Simulation summary

formula; space group; system; theory; remark; principal ²⁷Al hyperfine coupling of smallest magnitude [MHz]; principal ²⁷Al hyperfine coupling of second-largest magnitude [MHz]; largest-magnitude principal component of A(²⁷Al) [MHz]
w-aluminum nitride; -; Al-site Ta, charge +1, spin 1/2, about Cs symmetry, nucleus: Al with 4 N at 1.86 to 1.93 Å, 2.99 Å from the atom with the most spin, mean of 2 alike; HSE06; the isotropic part lacks core polarization; 6.55; 7.31; 8.34
α-alumina; R3̄c; Al-site Cr, charge -1, spin 2, about C1 symmetry, nucleus: Al with 6 O at 1.81 to 1.99 Å, 3.2 Å from the atom with the most spin; HSE06; the isotropic part lacks core polarization; 2.17; 2.29; 4.14